Calculated properties

transition-state theory on optB88-vdW//r²SCAN+rVV10 predicts that the reaction O-H* + Ru(EtCp)2 → O-Ru(EtCp)* + EtCpH (Ru(EtCp)2 = bis(ethylcyclopentadienyl)ruthenium) at a full inhibitor layer of trimethoxy(propyl)silane (bound by Si(nPr)(OMe)3 + H* → SiC5H13O2* + CH4O; 2.8 per nm²) on amorphous SiO2 with 4.1 OH per nm² (1.45 nm² cell, gas at 10 Pa) (remark: not checked against measurements; from a constrained structure, not a true saddle; one patch of a glass that a learned potential made; the final products' energy is unknown; the slab has a lower form; with estimated vibrations) has a log10 of the net rate per site in s⁻¹, ignoring competing reactions (150 °C) of -74.8, a log10 of the net rate per site in s⁻¹, ignoring competing reactions (250 °C) of -61.1 and a log10 of the net rate per site in s⁻¹, ignoring competing reactions (350 °C) of -51.8.